DFT results

| compound | case | functional | remark | result |
|---|---|---|---|---|
| interstitial O at the coincidence interface of RuAl(110) with Si-terminated 3C-SiC(111) | one solute atom per 1.64 nm², matched at 13:20 surface cells, rotated by 16.1°, SiC strained by 0.8% and -1.3% | r2SCAN | this method missed its lab check; an idealized interface, with no sites tried inside the SiC | Rice-Wang ΔW_sep per solute, solute retained on the cleaved RuAl surface (< 0 embrittling) 0.36 eV; change in ideal work of separation per unit area on solute segregation, solute remaining on the RuAl surface 0.04 J/m² |
| the reaction Zn(iPr-amd)(C2H5)* → Zn(C2H5)* + iPr-amd* on Co(0001) | iPr-amd: N,N'-diisopropylacetamidinate | RPBE//rev-vdW-DF2 | the reactant is unbound in this method, so this means little | transition-state energy relative to the adsorbed reactant 0.43 eV |
| monoclinic (P21/c) Hf0.5Zr0.5O2 with B on 6.25% of the cation sites and compensating vacancies on 1.56% of the O sites | stress-free, one quasi-random Hf15Zr15B2O63 cell | r2SCAN | not checked against measurements | energy above the polar orthorhombic phase (Pca2_1) -57.2 meV per formula unit |
| α-germanium telluride | Bi-for-Te substitution (Bi_{Te}) | DD-RSH-CAM + a hydrogenic model with r2SCAN's band mass | spin-orbit coupling matters here, and is left out; this method missed its lab check | ε(0/1−) − Ev 0.00 eV; Ec − ε(0/1−) 0.55 eV |